With GGA-PBEsol, we obtain for Nb7Mo (space group Pm-3) (on the lattice of W7Mo) a D(E) averaged from about 0.2 eV below to about 0.2 eV above EF of 1.190 states/eV per atom.

With MACE-MPA-0 (machine-learned potential), we obtain for rutile-type FeF2 (-1% biaxial strain in the (001) plane) an E_strained − E_unstrained of 0.896 meV per atom and a direction-averaged in-plane stress σip (positive for tension) of -1.117 GPa.

With GFN1-xTB (tight binding), we obtain for hexagonal MoSSe (space group P6_3mc) (+0.8% uniaxial strain along [1-100]) (remark: doubtful: it relaxed to a cell whose proportions differ from the given one's by over 8%) an electron band mass of 0.87 m_e.

Calculations on hexagonal CuAlS2 (space group P6_3/mmc) with MS2 (remark: doubtful: it includes the strain energy of another functional's geometry) yield a ΔHf of -0.76 eV/atom.

With GGA-PBEsol, we obtain for NaNbO3 (space group P4mm) a density of 4.404 g/cm³, an avg. NN distance rNN of 2.038 Å, an a-axis lattice constant of 3.916 Å, a cell length c of 4.029 Å and a shortest Nb nearest-neighbor distance of 1.845 Å. Measurements on NaNbO3 (orthorhombic, Pbcm) find a density of 4.55 g/cm³.

Calculations on Mg2ZrVS6 (space group R3) with PET-OMat-S (machine-learned potential) yield a C44 of 24.55 GPa, a polycrystalline Poisson's ratio ν (Hill average) of 0.331, a polycrystalline longitudinal elastic wave velocity vl of 5.805 km s⁻¹, a polycrystalline shear wave velocity of 2.921 km s⁻¹ and a θD from elastic constants of 359.5 K.

With rigid-ion Morse (force field), we obtain for orthorhombic BaSrZr2O6 (space group Pmm2) (-1.5% uniaxial strain along [010], other dimensions held) (remark: doubtful) an E_strained − E_unstrained of 4.235 meV per atom and an applied uniaxial stress (σ > 0 for tension) of -6.412 GPa.

Calculations on AlGa2N3 (space group Imm2) (+1.5% biaxial strain in the (001) plane, other dimensions held) with PET-OMat-S (machine-learned potential) yield a lowest optical phonon frequency at Γ (imaginary shown as negative) of 173.8 cm^-1.